Crystal, Space group, System, Method, Remark, Formation energy from the elements [eV/atom]
Sc10Bi5Sb3Te2, Amm2, -, DFT-r2SCAN, -, -1.0
NiFe, "P4_2/mmc, #131", started as Pmmm, DFT-PBEsol, -, 0.0
Rh3Ni2Cu, "P3m1, #156", -, DFT-r2SCAN, doubtful: it includes the strain energy of another functional's geometry, 0.1
Zn5SnSe4Te2, "Pmm2, #25", -, PET-OMAD-S (machine-learned potential), -, -0.1
MgZn4S3Se2, "Imm2, #44", -, PET-OMat-S (machine-learned potential), -, -0.9
Sr3SnS, Pm-3m, -, DFT-HSE06, -, -1.2
BeAu2F4, "I-42m, #121", -, PET-MAD-S 1.6 (machine-learned potential), -, -1.7
Zr4RuPd, "P4/mmm, #123", -, DFT-PBEsol, -, -0.4